Computed values

crystal  symmetry  case  theory  IP (G0W0) [eV]  one-shot GW electron affinity at the most stable facet [eV]
AsS2  C2/m  (001) surface  band alignment in G0W0 (on r2SCAN's bands)  5.77  4.20